Within r²SCAN, the iridium platinum boride Ir$_{2}$Pt$_{5}$B (space group P$\bar{6}$m2) is found to have a maximum atomic magnetic moment μ$_{max}$ of 0.11 Bohr magnetons, a saturation magnetization of 0.05 T, an absolute value of the spin polarization at E$_{F}$ of 4 % and a lowest energy among non-FM spin configurations, referenced to FM of 0.0 meV per magnetic atom.

NaNi2O4 (space group C2/m) was studied in r²SCAN, where its ħω_p (minimum over directions) equals 0.58 eV, its plasma frequency maximized over polarization directions equals 2.93 eV, its v$_{F}$ (rms) equals 1.69 10⁵ m/s, its ρ$_{0λ}$ equals 26.8 10⁻¹⁶ Ω m², its product of bulk resistivity and mean free path along the most favourable axis equals 11.9 10⁻¹⁶ Ω m² and its highest ρλ among the transport axes equals 173.9 10⁻¹⁶ Ω m².

Within r²SCAN+U+rVV10, rubidium nickel trichloride (space group Pm$\bar{3}$m) is found to have a ρ of 3.68 g/cm^3 and a formation energy with respect to competing phases of 44 meV atom⁻¹.

Within r²SCAN, Mg$_{2}$Pt intermetallic (space group P$\bar{6}$2m) is found to have a ρ of 7.47 g/cm^3, a cohesive energy of the solid of 3.74 eV/atom and an electronic density of states at the Fermi level N(E$_{F}$) of 0.266 per eV per atom.